Simulation summary

We ran optB88-vdW on 2H-TaS2 [P63/mmc] and found that its mean density of states in a window of roughly ±0.2 eV centred on E$_{F}$ is 0.765 states/eV per atom.
When ZrHf$_{3}$N$_{4}$ [#44] (uniaxially strained by +2% along [010]) is calculated with TPSS, the mean density of states in a window of roughly ±0.2 eV centred on E$_{F}$ is 0.268 states/eV per atom.
When In$_{5}$N$_{2}$As$_{3}$ [#160] is calculated with LDA, the mean density of states in a window of roughly ±0.2 eV centred on E$_{F}$ is 0.150 states/eV per atom.
When Bi$_{2}$Sn$_{3}$ [#224] (pressure: 1 GPa) is calculated with PBEsol (remark: doubtful: the k-mesh, or the interpolation on it, may be too coarse), the mean density of states in a window of roughly ±0.2 eV centred on E$_{F}$ is 0.302 states/eV per atom.
When hexagonal nickel antimonide is calculated with LDA, the mean density of states in a window of roughly ±0.2 eV centred on E$_{F}$ is 0.524 states/eV per atom and the mean Fermi speed is 5.867 10⁵ m/s.
When a two-dimensional structure of FeRuBr$_{6}$ (biaxial in-plane strain ε = -0.8%) is calculated with PBEsol (remark: doubtful), the mean density of states in a window of roughly ±0.2 eV centred on E$_{F}$ is 1.225 states/eV per atom, the spin polarisation in the vicinity of the Fermi level is 21.33 %, the largest atomic spin magnetic moment is 3.559 μ_B, the elastic strain energy is 0.725 meV atom⁻¹ and the mean normal membrane stress (tension positive) is -0.214 N/m.
We ran PBE on rock-salt lanthanum phosphide (cell parameters taken from LaSe) (remark: doubtful) and found that its mean density of states in a window of roughly ±0.2 eV centred on E$_{F}$ is 0.070 states/eV per atom.
When SnTa [#186] is calculated with PBEsol, the mean density of states in a window of roughly ±0.2 eV centred on E$_{F}$ is 0.984 states/eV per atom.